r2SCAN+rVV10 predicts that CuOsCl6 (C2/m) has a magnitude of the spin contribution to the copper magnetic moment in the presence of SOC of 0.58 μB and a magnitude of the spin contribution to the osmium magnetic moment in the presence of SOC of 1.02 μB.
r²SCAN gives La4CS3 (P2/c) a mean Bader effective charge QB of La of 1.64 e, a mean Bader effective charge QB of C of -2.11 e and a mean Bader effective charge QB of S of -1.48 e.